Calculated properties

formula	case	functional	remark	off-normal tilt of the molecular chains [°]
pristine (0001) facet of Ru	ordered monolayer of the thiol C10H5F17S (R-SH → RS* + ½ H2, R = 1H,1H,2H,2H-perfluorodecyl), 2.27 molecules per nm², 1 per cell	rev-vdW-DF2	this kind of calculation missed its lab check; such tilts were far too large	56
pristine (0001) facet of Co	ordered monolayer of the phosphonic acid C11H25O4P (R-PO(OH)2 → RPO3H* + ½ H2, R = 11-hydroxyundecyl), 4.76 molecules per nm², 1 per cell	rev-vdW-DF2	this kind of calculation missed its lab check; such tilts were far too large	22